Computed values

crystal & symmetry & case & functional & volume per atom [Å3/atom] \\
\hline
In4As2NP & Cm, no. 8 & at 1 GPa & GGA-PBEsol & 23 \\